First-principles data

RPBE predicts that Sb on Al's site in B2 RuAl (space group Pm-3m) (remark: not checked against measurements) has a relaxation volume of 6.4 Å³, a slope of the formation energy with tensile biaxial strain in the (001) plane of -83 meV/% and a slope of the formation energy with tensile strain under uniaxial stress along [100] of -28 meV/%.
HSE gives an aluminum interstitial (Al(i)) in alpha-alumina (space group No. 167) (in its lowest form at each charge) (remark: not checked against measurements) a relaxation volume (charge +3, Fermi level at the valence band top) of 13.0 Å³, a relaxation volume (charge +3, Fermi level at the conduction band bottom) of 37.7 Å³, a slope of the formation energy with tensile biaxial strain in the (001) plane (charge +3, Fermi level at the valence band top) of 135 meV/% and a slope of the formation energy with tensile strain under uniaxial stress along [100] (charge +3, Fermi level at the valence band top) of 47 meV/%.
HSE gives the aluminum-hydrogen pair (Al(Si)–H(i)) in 4H-silicon carbide (in its lowest form at each charge) (remark: the pair may not be bound; not checked against measurements) a relaxation volume (charge -2, Fermi level at the valence band top) of 6.7 Å³, a relaxation volume (charge -2, Fermi level at the conduction band bottom) of 5.9 Å³, a slope of the formation energy with tensile biaxial strain in the (001) plane (charge -2, Fermi level at the valence band top) of -87 meV/%, a slope of the formation energy with tensile strain under uniaxial stress along [100] (charge -2, Fermi level at the valence band top, minimum over orientations) of -40 meV/% and a slope of the formation energy with tensile strain under uniaxial stress along [100] (charge -2, Fermi level at the valence band top, maximum over orientations) of -32 meV/%.
DD-r2SCAN gives B on Ga's site next to interstitial F in wurtzite GaN (space group P63mc) (in its lowest form at each charge) (remark: not checked against measurements) a relaxation volume (charge 0) of 0.8 Å³, a slope of the formation energy with tensile biaxial strain in the (001) plane (charge 0) of -113 meV/%, a slope of the formation energy with tensile strain under uniaxial stress along [100] (charge 0, minimum over orientations) of -110 meV/% and a slope of the formation energy with tensile strain under uniaxial stress along [100] (charge 0, maximum over orientations) of 105 meV/%.
GGA-PBEsol gives Si on Fe's site in bcc Fe (space group Im-3m) (remark: the same calculation in RPBE missed its lab check) a relaxation volume of -0.4 Å³, a slope of the formation energy with tensile biaxial strain in the (110) plane of 6 meV/% and a slope of the formation energy with tensile strain under uniaxial stress along [100] of 2 meV/%.
DD-r2SCAN predicts that a substitutional iridium impurity at the silicon site (Ir(Si)) in zinc-blende Si0.5Ge0.5 (an ordered alloy, in its lowest form at each charge) (remark: not checked against measurements) has a relaxation volume (charge +1, Fermi level at the valence band top) of -0.1 Å³, a relaxation volume (charge +1, Fermi level at the conduction band bottom) of -2.7 Å³, a slope of the formation energy with tensile biaxial strain in the (001) plane (charge +1, Fermi level at the valence band top) of 1 meV/% and a slope of the formation energy with tensile strain under uniaxial stress along [110] (charge +1, Fermi level at the valence band top) of 0 meV/%.
HSE predicts that a hafnium interstitial (Hf(i)) in baddeleyite-type hafnium oxide (in its lowest form at each charge) (remark: a doubtful state; not checked against measurements) has a relaxation volume (charge +4, Fermi level at the valence band top) of 21.2 Å³, a relaxation volume (charge +4, Fermi level at the conduction band bottom) of 21.4 Å³, a slope of the formation energy with tensile biaxial strain in the (001) plane (charge +4, Fermi level at the valence band top) of -207 meV/% and a slope of the formation energy with tensile strain under uniaxial stress along [100] (charge +4, Fermi level at the valence band top) of -19 meV/%.
r²SCAN gives a substitutional arsenic impurity at the oxygen site (As(O)) in monoclinic zirconia (space group No. 14) (in its lowest form at each charge) (remark: not checked against measurements) a relaxation volume (charge +1, Fermi level at the valence band top) of 15.9 Å³, a relaxation volume (charge +1, Fermi level at the conduction band bottom) of 16.0 Å³, a slope of the formation energy with tensile biaxial strain in the (001) plane (charge +1, Fermi level at the valence band top) of -218 meV/% and a slope of the formation energy with tensile strain under uniaxial stress along [100] (charge +1, Fermi level at the valence band top) of -145 meV/%.